{"formula": "ordered Sc0.75Al0.25N", "sg": "C2/m, no. 12", "case": "(010) facet, d_slab = 4.6 Å", "xc": "DFT-r2SCAN", "EA [eV]": 3.02}
{"formula": "Mo2Ti2CN", "sg": "I-4m2, no. 119", "xc": "DFT-PBEsol", "lattice parameter a [angstrom]": 4.200, "lattice parameter c [angstrom]": 8.419}